Simulation summary

barium tetragermanate-type BaSi4O9 (10-10) in P321, top layer O, then SiO, from the bulk band edges / HSE06 / valence band maximum below the vacuum level: 9.1 eV
X2-Lu2SiO5 (10-1) in C2/c, top layer O, then O and Lu, from the bulk band edges / r²SCAN / valence band maximum below the vacuum level: 7.4 eV
WSe2 (0001) in P6_3mc, top layer Se, then W, Se and Se, from the bulk band edges / HSE06 / valence band maximum below the vacuum level: 5.3 eV [experimental value: WSe2 (P63/mmc): ionisation energy = 5.3 eV ((0001) face, photoemission)]
HfVF6 (100) in Fm-3m, top layer a half layer of F, then HfVF4, 2 F and HfVF4, from the bulk band edges / HSE06 / valence band maximum below the vacuum level: 6.0 eV
CuIn2PS2 (001) in I-4m2, top layer a half layer of Cu, then S, from the bulk band edges / HSE06 / valence band maximum below the vacuum level: 5.7 eV
Li2SnTeO6 (010) in Pnn2, top layer O, then 2 O, from the bulk band edges / r²SCAN / valence band maximum below the vacuum level: 8.1 eV
BaAl2O4 in P212121, (101) surface, ending in Ba4O4 over O, from the bulk band edges / HSE06 / valence band maximum below the vacuum level: 5.8 eV
CaC2 in I4/mmm, (001) surface, ending in C over Ca, from the bulk band edges / HSE06 / valence band maximum below the vacuum level: 6.8 eV
olivine Mn2GeS4 (010), top layer S, then Mn, from the bulk band edges / HSE06 / valence band maximum below the vacuum level: 6.2 eV
ordered Ge0.5Si0.5S2 (101) in I-4, top layer a half layer of S, then S and Ge, from the bulk band edges / r²SCAN / valence band maximum below the vacuum level: 6.8 eV
Cu2MnGeS4 in Pmn21, (110) surface, ending in MnS over CuS, from the bulk band edges / r²SCAN / valence band maximum below the vacuum level: 5.1 eV
DyAl3Cl12 (10-12) in P3_112, top layer Cl, then 2 Cl, from the bulk band edges / HSE06 (remark: 4f levels left out) / valence band maximum below the vacuum level: 9.0 eV